DFT results

Compound & Symmetry & Functional & Remark & Result & lab value \\
\hline
Ga3AlN4 & Pm & r²SCAN & - & clamped-ion dielectric permittivity ε(∞) 5.07; ionic dielectric constant ε_ion 4.33; real part of the refractive index 2.25; Δn 0.032; reflectivity below the band gap 0.148; electronic contribution to the polarizability 12.2 Å³ per formula unit & - \\
Tm₂O₂(CN₂) & P3̄m1 & r²SCAN & - & clamped-ion dielectric permittivity ε(∞) 3.79; ionic dielectric constant ε_ion 6.96; real part of the refractive index 1.95; Δn 0.294; reflectivity below the band gap 0.103; electronic contribution to the polarizability 10.6 Å³ per formula unit & - \\
CsLuW2O8 & P2/c & r²SCAN & - & clamped-ion dielectric permittivity ε(∞) 3.70; ionic dielectric constant ε_ion 11.8; real part of the refractive index 1.92; Δn 0.178; reflectivity below the band gap 0.100; electronic contribution to the polarizability 20.3 Å³ per formula unit & - \\
Y₂CoPtO₆ & P2₁/c & r2SCAN+U and HSE06 & - & clamped-ion dielectric permittivity ε(∞) 5.17; ionic dielectric constant ε_ion 10.3; real part of the refractive index 2.27; Δn 0.061; reflectivity below the band gap 0.151; electronic contribution to the polarizability 16.1 Å³ per formula unit & - \\
barium molybdate(VI) & Pnma & r²SCAN & has imaginary modes & clamped-ion dielectric permittivity ε(∞) 3.25; real part of the refractive index 1.80; Δn 0.014; reflectivity below the band gap 0.082; electronic contribution to the polarizability 10.5 Å³ per formula unit; max. polar LO freq. 939 cm-1 & - \\
LaY2ScSe6 & R3 & HSE06 & - & clamped-ion dielectric permittivity ε(∞) 6.38; real part of the refractive index 2.53; Δn 0.003; reflectivity below the band gap 0.187; electronic contribution to the polarizability 43.6 Å³ per formula unit & - \\
Ag2Sc2HfS6 & P-31m & r²SCAN & - & clamped-ion dielectric permittivity ε(∞) 8.51; ionic dielectric constant ε_ion 14.6; real part of the refractive index 2.92; Δn 0.146; reflectivity below the band gap 0.240; electronic contribution to the polarizability 38.5 Å³ per formula unit & - \\
CaNiSi2O6 & C2/c & HSE06 & - & clamped-ion dielectric permittivity ε(∞) 3.03; real part of the refractive index 1.74; Δn 0.037; reflectivity below the band gap 0.073; electronic contribution to the polarizability 10.5 Å³ per formula unit & refractive index = 1.7742 (clinopyroxene, at 589 nm, greatest principal value) \\